Simulation summary

Formula, Space group, System, Theory, Lowest optical phonon at the zone centre (negative if imaginary) [cm⁻¹]
Ti4WCo3, P4/mmm, -, DFT (PBEsol), 68.26
MgHg3S3Te, Pmn21, -, PET-OMat-S+D3(BJ) (machine-learned potential), 11.44
Ra2LaBiO6, R-3, -, PET-MAD-S 1.6 (machine-learned potential), 50.87
chalcopyrite CuInTe2, -, -3% uniaxial strain along [100], WC, 41.13